[rev-vdW-DF2] NbSi₃C₂Ge₂ [Amm2]: DOS near EF (about ±0.2 eV) = 0.325 states/eV per atom
[LAK] ZrTi₃NbN₅ [I4mm], +2.4% biaxial strain parallel to (001): DOS near EF (about ±0.2 eV) = 0.428 states/eV per atom